Compound  Symmetry  Case  Method  Remark  ΔE_sub [eV]
TaVO₅ (tantalum vanadium oxide)  #62  Ge_Ta, substitution level 1/4  r2SCAN+rVV10  -  7.26
Mg₃ZnGe₂O₈  #166  Si_Ge, substitution level 1/4  DFT-r2SCAN  -  -3.15
FeSi-type PtAl  -  Pd_Al, substitution level 1/16  AM05  doubtful: it includes the strain energy of another functional's geometry  2.24
MgGeP2  I-42d  Ag substituting for Mg, 1 in 10  MS1  doubtful: it includes the strain energy of another functional's geometry  2.33
RuNi7  Fm-3m  Cu substituting for Ru, 1 in 4  r2SCAN+rVV10  -  -0.63
KBrF₆  #166  Na_K, substitution level 1/8  DFT-PBEsol  -  0.81
Pd2NiAg3Sn2  Pm  Li substituting for Pd (site 2 of 2), 1 in 8  MACE-MPA-0 (machine-learned potential)  -  -0.19
ScBi2SbTe6  Pm  As substituting for Te (site 1 of 6), 1 in 24  DFT (LDA)  doubtful: it includes the strain energy of another functional's geometry  0.87
intermetallic Ti₂Co  #227  Mg_Ti (6-fold site), substitution level 1/16  SevenNet-0 (machine-learned potential)  -  0.81
TiWN (titanium tungsten nitride)  #109  P_N, substitution level 1/10  DFT-HSE06  -  3.41
β-ZnMoO₄  -  Pd_Zn, substitution level 1/4  DFT-PBEsol  -  3.15
Na2ScO6I  R-3  Br substituting for I, 1 in 4  DFT-r2SCAN  doubtful  5.12
intermetallic Ba₄ZnIn₂  #139  Pb_In, substitution level 1/8  DFT-r2SCAN  -  -0.60
ZnInAlTe4  I-4  Zr substituting for In, 1 in 5  DFT (LDA)  doubtful: it includes the strain energy of another functional's geometry  0.52
Ba2CuO3  Immm  Bi substituting for Cu, 1 in 5  r2SCAN+D4  -  0.42
LiNbO₃ (lithium niobium oxide)  #6  F_O (2-fold site), substitution level 1/18  DFT-r2SCAN  -  -0.58
YSi₃ (yttrium silicide)  #139  Ti_Y (17-fold site), substitution level 1/8  DFT-PBEsol  -  1.54
Rb₄CdCl₆ (rubidium cadmium chloride)  #167  Na_Rb (8-fold site), substitution level 1/16  r2SCAN+SOC  doubtful: it includes the strain energy of another functional's geometry  0.85
intermetallic Th₅Pb₄  #193  Bi_Pb (8-fold site), substitution level 1/16  SevenNet-l3i5 (machine-learned potential)  -  -0.53
cubic perovskite KTaO₃  -  Pt_Ta, substitution level 1/7  DFT-PBEsol  -  9.72
CaAl₂O₄ (calcium aluminum oxide)  #11  Na_Ca, substitution level 1/4  DFT-HSE06  doubtful: it includes the strain energy of another functional's geometry  5.73
Ga₇AlSe₆S₂  #156  Bi_S (next to 3 Ga), substitution level 1/6  optB88-vdW  doubtful: it includes the strain energy of another functional's geometry  2.55
intermetallic Mg₂HfIn  #123  Zr_Hf, substitution level 1/8  DFT-r2SCAN  -  -0.52
USeO5  P21/m  N substituting for O (site 1 of 3), 1 in 20  MACE-MPA-0 (machine-learned potential)  doubtful: it includes the strain energy of another functional's geometry  4.19